Relaxed structures from a DFT study of Pd on Ag's site at the 1/2⟨110⟩ edge dislocation in Ag (Fm-3m)

They can include metastable forms and reference structures, such as a clean host or a free molecule. Learned potentials proposed many of the starting structures, and made any amorphous part.

The defect in the dipole's cell (Ag743Pd), relaxed in PBEsol with the first 500 atoms held:
744
Lattice="44.7243 0 0 0.0742 28.0606 2.4825 0 0 9.93" pbc="T T T"
Ag 2.851 1.278 0.74
Ag 17.828 1.309 0.727
Ag 5.831 1.37 0.713
Ag 8.823 1.406 0.7
Ag 11.834 1.407 0.698
Ag 14.84 1.382 0.706
Ag 26.768 0.944 0.816
Ag 29.738 0.881 0.825
Ag 32.713 0.858 0.827
Ag 35.686 0.871 0.828
Ag 38.652 0.923 0.821
Ag 41.619 1.02 0.801
Ag 23.794 1.052 0.793
Ag 44.594 1.149 0.772
Ag 20.813 1.187 0.76
Ag 2.205 8.219 0.763
Ag 18.615 8.267 0.823
Ag 4.942 8.344 0.886
Ag 15.89 8.344 0.969
Ag 7.666 8.354 1.034
Ag 10.408 8.318 1.119
Ag 13.159 8.323 1.093
Ag 7.291 3.689 1.427
Ag 10.323 3.689 1.405
Ag 13.361 3.683 1.412
Ag 16.388 3.652 1.448
Ag 22.384 3.413 1.539
Ag 1.283 3.509 1.516
Ag 19.396 3.549 1.497
Ag 4.277 3.631 1.471
Ag 36.99 10.206 1.524
Ag 39.812 10.262 1.542
Ag 28.304 3.215 1.581
Ag 31.247 3.175 1.585
Ag 34.188 3.17 1.587
Ag 37.128 3.201 1.586
Ag 25.353 3.294 1.567
Ag 40.073 3.27 1.574
Ag 43.03 3.377 1.551
Ag 42.62 10.367 1.566
Ag 0.684 10.513 1.605
Ag 39.712 17.345 1.584
Ag 3.462 10.659 1.667
Ag 6.243 10.733 1.748
Ag 17.342 10.686 1.708
Ag 42.49 17.479 1.653
Ag 0.55 17.631 1.697
Ag 3.353 17.748 1.724
Ag 6.171 17.817 1.743
Ag 14.646 17.824 1.748
Ag 9.02 10.729 1.817
Ag 11.79 10.718 1.832
Ag 14.562 10.723 1.789
Ag 8.997 17.844 1.758
Ag 11.822 17.844 1.761
Ag 8.808 5.973 2.09
Ag 11.844 5.965 2.076
Ag 14.892 5.957 2.115
Ag 17.975 5.896 2.209
Ag 5.738 5.956 2.161
Ag 41.464 5.625 2.344
Ag 23.972 5.651 2.331
Ag 44.409 5.737 2.311
Ag 21.005 5.773 2.288
Ag 2.676 5.865 2.253
Ag 29.819 5.511 2.363
Ag 32.726 5.492 2.366
Ag 35.631 5.503 2.367
Ag 38.542 5.545 2.361
Ag 26.904 5.562 2.354
Ag 38.371 12.588 2.378
Ag 41.173 12.672 2.41
Ag 43.964 12.809 2.443
Ag 7.437 27.154 2.445
Ag 10.408 27.176 2.444
Ag 13.383 27.163 2.445
Ag 2.026 12.96 2.481
Ag 4.818 13.067 2.527
Ag 40.976 19.775 2.482
Ag 40.269 26.726 2.541
Ag 43.249 26.849 2.509
Ag 1.503 26.981 2.479
Ag 19.326 27.015 2.471
Ag 4.472 27.089 2.455
Ag 16.354 27.112 2.452
Ag 7.614 13.105 2.576
Ag 10.404 13.104 2.605
Ag 13.193 13.098 2.594
Ag 15.985 13.076 2.55
Ag 43.745 19.926 2.555
Ag 1.839 20.052 2.575
Ag 4.688 20.14 2.578
Ag 7.549 20.188 2.581
Ag 10.413 20.203 2.584
Ag 13.275 20.193 2.583
Ag 34.289 26.625 2.573
Ag 37.287 26.649 2.564
Ag 1.36 1.215 3.238
Ag 4.34 1.331 3.207
Ag 19.32 1.252 3.226
Ag 7.325 1.394 3.187
Ag 10.328 1.41 3.181
Ag 13.339 1.399 3.183
Ag 16.335 1.353 3.197
Ag 34.17 7.833 3.171
Ag 37.033 7.854 3.174
Ag 39.893 7.911 3.177
Ag 42.737 8.008 3.181
Ag 0.821 8.142 3.21
Ag 39.749 14.986 3.238
Ag 28.253 0.907 3.305
Ag 31.225 0.865 3.309
Ag 34.2 0.86 3.31
Ag 37.169 0.891 3.308
Ag 25.282 0.993 3.289
Ag 40.134 0.966 3.295
Ag 22.304 1.118 3.26
Ag 43.105 1.082 3.269
Ag 19.987 8.192 3.252
Ag 3.578 8.291 3.299
Ag 42.539 15.107 3.282
Ag 0.601 15.26 3.319
Ag 17.251 8.322 3.375
Ag 6.304 8.363 3.445
Ag 3.395 15.386 3.351
Ag 6.198 15.457 3.383
Ag 9.004 15.478 3.409
Ag 11.808 15.476 3.415
Ag 14.612 15.46 3.395
Ag 0.195 22.325 3.434
Ag 3.134 22.431 3.405
Ag 6.052 22.502 3.391
Ag 8.961 22.537 3.387
Ag 11.866 22.54 3.388
Ag 14.774 22.515 3.392
Ag 14.527 8.338 3.522
Ag 41.941 22.197 3.485
Ag 9.034 8.334 3.572
Ag 11.785 8.315 3.603
Ag 38.895 22.092 3.571
Ag 5.781 3.67 3.93
Ag 8.806 3.692 3.894
Ag 11.843 3.686 3.887
Ag 14.876 3.675 3.91
Ag 23.871 3.349 4.037
Ag 41.549 3.32 4.047
Ag 44.516 3.442 4.017
Ag 20.892 3.481 4.002
Ag 2.778 3.575 3.977
Ag 17.894 3.609 3.955
Ag 38.402 10.228 4.015
Ag 41.218 10.309 4.035
Ag 26.83 3.249 4.058
Ag 29.776 3.19 4.066
Ag 32.718 3.168 4.068
Ag 35.658 3.181 4.069
Ag 38.599 3.23 4.064
Ag 44.016 10.436 4.065
Ag 2.073 10.59 4.115
Ag 41.101 17.405 4.104
Ag 4.852 10.708 4.189
Ag 15.952 10.715 4.233
Ag 43.88 17.557 4.16
Ag 1.949 17.695 4.195
Ag 4.76 17.789 4.216
Ag 7.584 17.835 4.234
Ag 10.41 17.846 4.244
Ag 13.234 17.837 4.239
Ag 43.327 24.556 4.23
Ag 1.575 24.684 4.197
Ag 4.529 24.784 4.176
Ag 7.472 24.844 4.168
Ag 16.298 24.805 4.175
Ag 10.412 24.866 4.168
Ag 13.353 24.854 4.169
Ag 7.633 10.738 4.27
Ag 10.406 10.721 4.314
Ag 13.175 10.72 4.3
Ag 37.328 24.352 4.319
Ag 40.337 24.427 4.273
Ag 16.433 5.937 4.64
Ag 7.278 5.972 4.6
Ag 10.327 5.968 4.559
Ag 13.363 5.963 4.571
Ag 19.499 5.839 4.736
Ag 4.199 5.92 4.693
Ag 28.363 5.532 4.842
Ag 31.273 5.498 4.847
Ag 34.178 5.494 4.849
Ag 37.086 5.52 4.848
Ag 25.441 5.602 4.827
Ag 40.001 5.581 4.837
Ag 22.495 5.708 4.795
Ag 42.932 5.678 4.812
Ag 1.173 5.801 4.769
Ag 39.773 12.623 4.877
Ag 42.57 12.736 4.909
Ag 0.633 12.886 4.944
Ag 39.609 19.711 4.902
Ag 2.988 27.04 4.948
Ag 5.954 27.127 4.931
Ag 14.869 27.143 4.93
Ag 17.839 27.069 4.942
Ag 8.922 27.17 4.926
Ag 11.896 27.174 4.927
Ag 3.421 13.022 4.986
Ag 6.216 13.094 5.035
Ag 42.354 19.851 5.01
Ag 38.779 26.68 5.037
Ag 41.759 26.784 5.008
Ag 44.739 26.916 4.976
Ag 20.815 26.952 4.968
Ag 9.01 13.107 5.078
Ag 11.798 13.101 5.087
Ag 14.588 13.092 5.058
Ag 0.425 19.994 5.052
Ag 3.261 20.101 5.06
Ag 6.118 20.168 5.062
Ag 8.981 20.199 5.065
Ag 11.844 20.201 5.067
Ag 14.705 20.178 5.064
Ag 35.791 26.632 5.053
Ag 44.594 1.149 5.736
Ag 20.813 1.187 5.725
Ag 2.851 1.278 5.705
Ag 17.828 1.309 5.692
Ag 5.831 1.37 5.678
Ag 8.823 1.406 5.665
Ag 11.834 1.407 5.663
Ag 14.84 1.382 5.671
Ag 35.602 7.84 5.655
Ag 38.464 7.878 5.658
Ag 41.318 7.954 5.66
Ag 44.147 8.07 5.673
Ag 2.206 8.219 5.728
Ag 41.145 15.039 5.744
Ag 26.768 0.944 5.781
Ag 29.738 0.881 5.79
Ag 32.713 0.858 5.792
Ag 35.686 0.87 5.793
Ag 38.651 0.923 5.786
Ag 41.619 1.02 5.766
Ag 23.794 1.052 5.758
Ag 18.615 8.267 5.788
Ag 43.932 15.184 5.784
Ag 1.997 15.329 5.818
Ag 4.796 15.429 5.849
Ag 4.942 8.344 5.851
Ag 15.89 8.344 5.934
Ag 7.601 15.472 5.88
Ag 10.407 15.479 5.898
Ag 13.21 15.471 5.89
Ag 43.437 22.262 5.939
Ag 1.668 22.382 5.9
Ag 4.594 22.471 5.879
Ag 7.507 22.523 5.871
Ag 10.414 22.542 5.87
Ag 13.32 22.531 5.872
Ag 16.231 22.489 5.879
Ag 7.666 8.354 5.999
Ag 40.428 22.137 6.005
Ag 10.408 8.318 6.084
Ag 13.159 8.323 6.058
Ag 4.277 3.631 6.436
Ag 7.291 3.689 6.392
Ag 10.324 3.689 6.37
Ag 13.361 3.683 6.378
Ag 16.388 3.652 6.413
Ag 28.304 3.215 6.546
Ag 25.353 3.294 6.532
Ag 40.073 3.27 6.54
Ag 22.384 3.413 6.504
Ag 43.03 3.377 6.516
Ag 1.283 3.509 6.481
Ag 19.396 3.549 6.462
Ag 36.99 10.206 6.489
Ag 39.812 10.262 6.507
Ag 42.62 10.367 6.531
Ag 39.712 17.345 6.549
Ag 31.247 3.175 6.55
Ag 34.188 3.17 6.552
Ag 37.128 3.201 6.55
Ag 0.684 10.512 6.57
Ag 3.462 10.659 6.632
Ag 42.49 17.479 6.618
Ag 8.942 24.859 6.65
Ag 6.243 10.733 6.713
Ag 17.343 10.687 6.673
Ag 0.55 17.631 6.662
Ag 3.353 17.748 6.689
Ag 6.171 17.817 6.708
Ag 8.997 17.844 6.723
Ag 11.822 17.844 6.725
Ag 14.646 17.824 6.713
Ag 41.834 24.489 6.733
Ag 0.092 24.622 6.695
Ag 3.054 24.738 6.667
Ag 6.001 24.819 6.653
Ag 14.825 24.834 6.654
Ag 17.773 24.765 6.664
Ag 11.883 24.864 6.651
Ag 9.02 10.73 6.781
Ag 11.79 10.718 6.797
Ag 14.563 10.723 6.754
Ag 38.835 24.379 6.779
Ag 11.843 5.965 7.041
Ag 5.738 5.956 7.126
Ag 8.807 5.973 7.055
Ag 14.893 5.957 7.08
Ag 2.676 5.865 7.218
Ag 17.974 5.896 7.174
Ag 29.819 5.511 7.328
Ag 32.726 5.492 7.331
Ag 35.631 5.503 7.332
Ag 38.542 5.546 7.326
Ag 26.904 5.562 7.319
Ag 41.464 5.625 7.309
Ag 23.972 5.651 7.296
Ag 44.409 5.737 7.276
Ag 21.005 5.773 7.252
Ag 38.371 12.589 7.343
Ag 41.173 12.673 7.375
Ag 43.964 12.809 7.408
Ag 2.026 12.96 7.446
Ag 40.976 19.775 7.447
Ag 1.503 26.981 7.444
Ag 19.326 27.015 7.436
Ag 4.472 27.089 7.42
Ag 16.354 27.112 7.416
Ag 7.437 27.154 7.41
Ag 10.408 27.176 7.409
Ag 13.383 27.163 7.411
Ag 4.818 13.067 7.492
Ag 7.614 13.105 7.541
Ag 15.985 13.076 7.515
Ag 43.745 19.926 7.52
Ag 1.839 20.052 7.54
Ag 4.688 20.14 7.543
Ag 7.549 20.188 7.546
Ag 10.413 20.203 7.549
Ag 13.275 20.193 7.548
Ag 34.289 26.625 7.538
Ag 37.287 26.649 7.529
Ag 40.269 26.726 7.506
Ag 43.249 26.849 7.474
Ag 10.404 13.104 7.57
Ag 13.192 13.098 7.559
Ag 10.327 1.41 8.146
Ag 13.339 1.398 8.148
Ag 34.17 7.833 8.136
Ag 37.033 7.854 8.139
Ag 39.893 7.911 8.141
Ag 42.737 8.008 8.146
Ag 22.304 1.118 8.225
Ag 43.105 1.082 8.234
Ag 1.36 1.215 8.203
Ag 4.34 1.331 8.172
Ag 19.32 1.252 8.191
Ag 7.325 1.394 8.152
Ag 16.335 1.353 8.162
Ag 0.821 8.142 8.175
Ag 19.987 8.192 8.217
Ag 39.749 14.986 8.203
Ag 42.539 15.107 8.247
Ag 28.253 0.907 8.27
Ag 31.225 0.865 8.274
Ag 34.2 0.86 8.275
Ag 37.169 0.891 8.273
Ag 25.282 0.993 8.254
Ag 40.134 0.966 8.26
Ag 3.578 8.291 8.264
Ag 17.251 8.322 8.34
Ag 0.601 15.26 8.284
Ag 3.395 15.386 8.316
Ag 6.198 15.457 8.348
Ag 6.304 8.363 8.41
Ag 9.004 15.478 8.374
Ag 11.808 15.476 8.38
Ag 14.612 15.46 8.36
Ag 41.941 22.198 8.45
Ag 0.196 22.325 8.399
Ag 3.134 22.43 8.37
Ag 6.052 22.502 8.356
Ag 8.961 22.537 8.352
Ag 11.866 22.54 8.353
Ag 14.774 22.515 8.357
Ag 9.034 8.333 8.537
Ag 14.527 8.338 8.487
Ag 38.895 22.092 8.536
Ag 11.785 8.315 8.568
Ag 2.778 3.575 8.942
Ag 17.894 3.609 8.92
Ag 5.782 3.67 8.895
Ag 8.805 3.692 8.86
Ag 11.843 3.686 8.852
Ag 14.877 3.675 8.874
Ag 26.83 3.249 9.023
Ag 29.776 3.19 9.031
Ag 32.718 3.168 9.033
Ag 35.658 3.181 9.034
Ag 38.599 3.23 9.029
Ag 23.871 3.349 9.002
Ag 41.55 3.319 9.012
Ag 44.516 3.442 8.982
Ag 20.893 3.481 8.967
Ag 38.402 10.228 8.98
Ag 41.218 10.309 9
Ag 44.016 10.436 9.03
Ag 2.073 10.59 9.08
Ag 41.101 17.405 9.068
Ag 43.88 17.557 9.124
Ag 4.529 24.783 9.141
Ag 7.472 24.844 9.133
Ag 16.298 24.805 9.14
Ag 10.413 24.866 9.133
Ag 13.353 24.854 9.134
Ag 4.852 10.708 9.154
Ag 7.633 10.737 9.235
Ag 15.952 10.715 9.198
Ag 1.949 17.695 9.159
Ag 4.761 17.789 9.18
Ag 7.584 17.835 9.198
Ag 10.41 17.847 9.208
Ag 13.234 17.837 9.203
Ag 40.337 24.427 9.238
Ag 43.327 24.556 9.195
Ag 1.575 24.684 9.162
Ag 10.405 10.721 9.279
Ag 13.175 10.721 9.265
Ag 37.328 24.352 9.284
Ag 10.328 5.968 9.524
Ag 13.363 5.963 9.535
Ag 16.434 5.937 9.606
Ag 7.278 5.973 9.566
Ag 1.173 5.801 9.734
Ag 19.5 5.839 9.701
Ag 4.199 5.92 9.658
Ag 28.363 5.532 9.807
Ag 31.273 5.498 9.812
Ag 34.178 5.494 9.814
Ag 37.086 5.52 9.813
Ag 25.441 5.602 9.792
Ag 40.001 5.581 9.802
Ag 22.495 5.708 9.76
Ag 42.932 5.678 9.777
Ag 39.773 12.623 9.842
Ag 42.57 12.736 9.874
Ag 0.633 12.886 9.909
Ag 39.609 19.711 9.866
Ag 44.739 26.916 9.94
Ag 2.988 27.04 9.912
Ag 20.815 26.952 9.932
Ag 5.954 27.127 9.895
Ag 14.869 27.143 9.894
Ag 17.839 27.069 9.906
Ag 8.921 27.17 9.89
Ag 11.896 27.174 9.892
Ag 3.421 13.022 9.951
Ag 6.216 13.094 10
Ag 9.01 13.106 10.043
Ag 14.588 13.092 10.023
Ag 42.354 19.851 9.974
Ag 0.425 19.994 10.016
Ag 3.261 20.101 10.024
Ag 6.118 20.168 10.026
Ag 8.981 20.199 10.029
Ag 11.844 20.201 10.031
Ag 14.705 20.178 10.028
Ag 35.791 26.632 10.017
Ag 38.779 26.68 10.001
Ag 41.759 26.784 9.972
Ag 11.798 13.101 10.052
Ag 35.602 7.84 10.62
Ag 38.464 7.878 10.623
Ag 41.318 7.954 10.625
Ag 44.147 8.07 10.638
Ag 41.145 15.039 10.708
Ag 43.932 15.184 10.748
Ag 1.997 15.329 10.782
Ag 4.796 15.429 10.813
Ag 7.601 15.472 10.844
Ag 4.595 22.471 10.843
Ag 7.507 22.523 10.835
Ag 10.414 22.542 10.834
Ag 13.32 22.531 10.836
Ag 16.231 22.489 10.843
Ag 10.406 15.479 10.862
Ag 13.21 15.471 10.854
Ag 43.437 22.262 10.903
Ag 1.668 22.382 10.864
Ag 40.428 22.137 10.969
Ag 3.054 24.739 11.631
Ag 6.002 24.819 11.617
Ag 14.825 24.834 11.618
Ag 17.773 24.765 11.628
Ag 8.943 24.859 11.614
Ag 11.883 24.864 11.615
Ag 38.835 24.379 11.743
Ag 41.834 24.489 11.697
Ag 0.092 24.622 11.659
Ag 21.371 8.113 0.734
Ag 28.517 10.224 1.527
Ag 31.34 10.193 1.512
Ag 34.165 10.188 1.512
Ag 25.702 10.292 1.552
Ag 22.903 10.407 1.585
Ag 20.121 10.562 1.636
Ag 25.843 17.371 1.573
Ag 23.063 17.513 1.653
Ag 20.274 17.664 1.697
Ag 17.467 17.768 1.726
Ag 32.772 19.718 2.149
Ag 30.026 19.702 2.208
Ag 35.52 19.691 2.204
Ag 32.761 12.556 2.338
Ag 35.565 12.558 2.35
Ag 38.246 19.675 2.344
Ag 27.155 12.619 2.379
Ag 29.958 12.569 2.352
Ag 24.356 12.708 2.421
Ag 27.303 19.695 2.355
Ag 21.567 12.854 2.459
Ag 18.78 12.996 2.501
Ag 24.577 19.803 2.487
Ag 25.291 26.752 2.535
Ag 22.307 26.883 2.501
Ag 21.807 19.959 2.551
Ag 18.986 20.079 2.572
Ag 16.136 20.155 2.579
Ag 31.276 26.63 2.572
Ag 28.275 26.664 2.562
Ag 31.308 7.837 3.17
Ag 25.595 7.934 3.179
Ag 28.447 7.868 3.173
Ag 22.768 8.043 3.196
Ag 31.373 14.934 3.154
Ag 34.161 14.929 3.154
Ag 36.953 14.932 3.188
Ag 25.789 15.015 3.239
Ag 28.582 14.951 3.186
Ag 23 15.146 3.288
Ag 20.212 15.298 3.326
Ag 17.416 15.407 3.36
Ag 20.63 22.356 3.429
Ag 17.692 22.454 3.403
Ag 23.608 22.23 3.477
Ag 26.653 22.114 3.567
Ag 29.732 22.07 3.657
Ag 32.777 22.068 3.68
Ag 35.818 22.06 3.654
Ag 32.769 17.315 3.92
Ag 35.541 17.3 3.949
Ag 29.927 10.205 4.001
Ag 32.752 10.189 3.993
Ag 35.578 10.194 3.999
Ag 24.3 10.343 4.05
Ag 27.108 10.252 4.02
Ag 27.223 17.331 4.029
Ag 29.995 17.311 3.95
Ag 38.321 17.309 4.024
Ag 21.511 10.483 4.09
Ag 24.451 17.437 4.107
Ag 18.733 10.634 4.152
Ag 21.669 17.594 4.161
Ag 18.872 17.723 4.195
Ag 16.058 17.801 4.22
Ag 22.226 24.59 4.222
Ag 19.252 24.715 4.191
Ag 31.259 24.347 4.347
Ag 34.299 24.343 4.347
Ag 28.228 24.366 4.318
Ag 25.218 24.455 4.268
Ag 31.398 19.715 4.647
Ag 34.149 19.71 4.645
Ag 28.555 12.586 4.848
Ag 31.359 12.561 4.825
Ag 34.162 12.556 4.824
Ag 36.968 12.568 4.846
Ag 28.664 19.685 4.761
Ag 36.885 19.673 4.752
Ag 25.755 12.653 4.884
Ag 22.962 12.777 4.923
Ag 25.943 19.738 4.914
Ag 20.175 12.931 4.961
Ag 17.383 13.046 5.007
Ag 23.197 19.886 5.009
Ag 20.4 20.025 5.048
Ag 26.782 26.702 5.034
Ag 23.798 26.817 5.001
Ag 17.562 20.122 5.059
Ag 29.773 26.641 5.051
Ag 32.783 26.624 5.056
Ag 32.765 14.933 5.632
Ag 35.555 14.928 5.65
Ag 29.877 7.85 5.654
Ag 32.739 7.833 5.653
Ag 27.019 7.897 5.658
Ag 24.177 7.984 5.667
Ag 21.371 8.115 5.699
Ag 29.975 14.94 5.651
Ag 27.185 14.973 5.695
Ag 38.351 14.95 5.695
Ag 24.396 15.075 5.75
Ag 21.609 15.225 5.79
Ag 18.816 15.36 5.826
Ag 16.015 15.44 5.861
Ag 22.111 22.297 5.932
Ag 19.157 22.41 5.896
Ag 25.118 22.168 6
Ag 28.19 22.074 6.105
Ag 37.353 22.066 6.101
Ag 31.257 22.068 6.158
Ag 34.294 22.064 6.156
Ag 31.381 17.316 6.411
Ag 34.153 17.31 6.41
Ag 28.517 10.224 6.493
Ag 31.338 10.196 6.479
Ag 34.164 10.189 6.477
Ag 25.703 10.292 6.517
Ag 28.605 17.309 6.484
Ag 36.929 17.296 6.466
Ag 22.905 10.41 6.551
Ag 20.122 10.563 6.601
Ag 25.839 17.371 6.567
Ag 23.061 17.517 6.619
Ag 20.273 17.665 6.663
Ag 17.467 17.768 6.691
Ag 23.718 24.522 6.727
Ag 20.736 24.656 6.688
Ag 29.74 24.349 6.818
Ag 32.779 24.345 6.833
Ag 35.816 24.342 6.819
Ag 26.721 24.399 6.777
Ag 32.773 19.719 7.114
Ag 30.028 19.7 7.174
Ag 35.52 19.691 7.17
Ag 27.155 12.618 7.349
Ag 29.954 12.576 7.319
Ag 32.76 12.557 7.304
Ag 35.565 12.559 7.315
Ag 27.304 19.674 7.329
Ag 38.247 19.675 7.31
Ag 24.36 12.716 7.388
Ag 21.569 12.855 7.424
Ag 24.575 19.809 7.45
Ag 18.781 12.997 7.466
Ag 21.805 19.961 7.518
Ag 18.985 20.079 7.538
Ag 16.135 20.155 7.544
Ag 31.276 26.629 7.537
Ag 28.276 26.663 7.527
Ag 25.291 26.753 7.501
Ag 22.305 26.885 7.466
Ag 31.307 7.838 8.135
Ag 25.596 7.935 8.144
Ag 28.447 7.869 8.138
Ag 31.369 14.936 8.12
Ag 34.159 14.929 8.117
Ag 22.768 8.044 8.16
Ag 36.952 14.933 8.153
Ag 25.796 15.031 8.211
Ag 28.575 14.966 8.16
Ag 23.003 15.148 8.254
Ag 20.214 15.298 8.29
Ag 17.416 15.407 8.326
Ag 23.605 22.231 8.444
Ag 20.628 22.358 8.394
Ag 17.692 22.454 8.368
Ag 26.651 22.104 8.532
Ag 29.733 22.066 8.623
Ag 32.776 22.067 8.644
Ag 35.818 22.06 8.619
Ag 29.986 17.31 8.918
Ag 32.763 17.316 8.885
Ag 35.539 17.3 8.914
Ag 29.927 10.206 8.966
Ag 32.752 10.189 8.958
Ag 35.578 10.194 8.964
Ag 24.301 10.345 9.014
Ag 27.108 10.255 8.986
Pd 27.223 17.331 8.993
Ag 38.32 17.309 8.989
Ag 21.511 10.483 9.055
Ag 18.733 10.634 9.116
Ag 24.461 17.435 9.069
Ag 21.675 17.594 9.125
Ag 18.873 17.723 9.16
Ag 16.058 17.801 9.185
Ag 25.219 24.451 9.233
Ag 22.224 24.59 9.188
Ag 19.252 24.715 9.157
Ag 31.259 24.347 9.312
Ag 34.298 24.343 9.312
Ag 28.227 24.362 9.281
Ag 31.394 19.715 9.612
Ag 34.147 19.709 9.611
Ag 28.658 19.67 9.721
Ag 36.884 19.672 9.716
Ag 28.556 12.59 9.814
Ag 31.36 12.561 9.79
Ag 34.163 12.555 9.788
Ag 36.969 12.568 9.81
Ag 25.755 12.659 9.85
Ag 22.961 12.777 9.887
Ag 20.174 12.93 9.926
Ag 25.949 19.716 9.868
Ag 17.383 13.045 9.972
Ag 23.202 19.885 9.973
Ag 20.402 20.024 10.013
Ag 17.563 20.122 10.023
Ag 29.772 26.641 10.016
Ag 32.783 26.625 10.021
Ag 26.783 26.7 9.998
Ag 23.799 26.815 9.965
Ag 29.877 7.849 10.618
Ag 32.739 7.832 10.617
Ag 27.019 7.897 10.623
Ag 24.177 7.984 10.631
Ag 29.979 14.938 10.617
Ag 32.767 14.932 10.595
Ag 35.556 14.927 10.614
Ag 27.186 14.991 10.652
Ag 38.351 14.95 10.66
Ag 24.393 15.072 10.714
Ag 21.607 15.224 10.755
Ag 16.015 15.44 10.826
Ag 18.816 15.36 10.79
Ag 22.112 22.295 10.897
Ag 19.157 22.41 10.861
Ag 25.124 22.154 10.961
Ag 28.202 22.077 11.064
Ag 31.26 22.068 11.123
Ag 34.294 22.063 11.121
Ag 37.353 22.066 11.066
Ag 28.607 17.316 11.419
Ag 31.382 17.314 11.376
Ag 34.154 17.309 11.374
Ag 36.929 17.296 11.431
Ag 26.721 24.397 11.739
Ag 23.722 24.517 11.689
Ag 20.736 24.655 11.653
Ag 32.779 24.345 11.798
Ag 35.815 24.342 11.783
Ag 29.742 24.352 11.783
